Simulation summary

r2SCAN predicts that TiVAl2 (110) in P4/mmm (slab thickness = 9.6 Å) has a computed band-gap energy of 0.00 eV.
HSE06 predicts that TaTiPtAl3 in P6_3mc has a computed band-gap energy of 0.00 eV.
B1WC predicts that Ba2PbSc4O9 in R-3m has a computed band-gap energy of 4.22 eV.
PBEsol predicts that ordered In0.8Al0.2As in I-4 (remark: doubtful: the gap is so narrow that the bands may be crossed or inverted) has a computed band-gap energy of 0.07 eV.
LDA gives CsUAgSe3 (110) in Cmcm (slab thickness = 12.1 Å) a computed band-gap energy of 0.00 eV.
r2SCAN+SOC predicts that CsCl-type VTc (110) (slab thickness = 4.2 Å) has a computed band-gap energy of 0.00 eV.
r2SCAN gives Hf2Sb (001) in I4/mmm (slab thickness = 9.4 Å) a computed band-gap energy of 0.00 eV.
r2SCAN predicts that a film with its surfaces parallel to the (100) planes of RhPt2Zn (~8 Å slab cut parallel to the {110} planes of the tetragonal parent structure) has a computed band-gap energy of 0.00 eV.
HSE06 gives YHf2N3 (11-20) in P-3m1 (slab thickness = 9.7 Å) a computed band-gap energy of 0.00 eV.
optPBE-vdW gives Rb2PdH2 (100) in I4/mmm (slab thickness = 10.6 Å) a computed band-gap energy of 0.00 eV.
HSE06 predicts that CaY3Zr2N6 in C2/m has a computed band-gap energy of 0.00 eV.
HSE06 predicts that LaAuZn2 in Cmcm has a computed band-gap energy of 0.00 eV.
PBEsol gives SrRh2B2 (010) in Fddd (slab thickness = 9.3 Å) a computed band-gap energy of 0.00 eV.
HSE06 gives Al5P2As2Sb (010) in Cm (slab thickness = 8.0 Å) a computed band-gap energy of 1.74 eV.
HISS predicts that Zr3TiS4Se4 in Cm has a computed band-gap energy of 1.32 eV.
HSE06 predicts that MgAgCl3 (10-10) in P-31m (slab thickness = 17.0 Å) has a computed band-gap energy of 4.58 eV.
r2SCAN gives AgCu8 (10-11) in R-3 (slab thickness = 3.8 Å) a computed band-gap energy of 0.00 eV.
HISS gives InGa4AsSb4 (010) in Cm (slab thickness = 8.6 Å) a computed band-gap energy of 1.44 eV.
r2SCAN gives a (101) film of Zr4GaSi (about 8 Å thick (on the ordered crystal's own axes), with Sn for the outermost Ga) a computed band-gap energy of 0.00 eV.
r2SCAN gives In3As2Sb (110) in Cmc2_1 (slab thickness = 8.6 Å) a computed band-gap energy of 1.34 eV.
PBEsol gives Mg2Cd3SSe4 (11-20) in R3m (slab thickness = 4.2 Å) a computed band-gap energy of 2.36 eV.
r2SCAN predicts that the (10-10) surface of In6N3PAs2 in P31m (17.3 Å film) has a computed band-gap energy of 0.00 eV.
HISS gives NbW4Mo2 (010) in Fmm2 (slab thickness = 8.9 Å) a computed band-gap energy of 0.00 eV.
HSE06 gives ZrTa2Nb3 in P4/mmm a computed band-gap energy of 0.00 eV.